DFT results

With r2SCAN with semicore states, we obtain for a Ga atom (bonded to 4 O at 1.82 to 2.02 Å) in a-InGaZnO4 (low density, 4.75 g/cc) (defect-free, quenched sample 2) (remark: such values missed their lab check; a learned potential made the glass) a ⁷¹Ga quadrupolar coupling constant C_Q of 29.7 MHz.